{"formula": "In4Sr", "sg": "No. 139", "xc": "r2SCAN meta-GGA", "density of states within about 0.2 eV of the Fermi level [states/eV per atom]": 0.228}